formula; space group; case; method; remark; hole effective mass (harmonic mean over directions) [m₀]
monoclinic ordered W₀.₅Mo₀.₅Se₂; #12; -4.5% uniaxial strain along [010]; optB88-vdW; -; 0.989
kappa-gallium(III) oxide; -; -; DFT-r2SCAN; doubtful; 1.822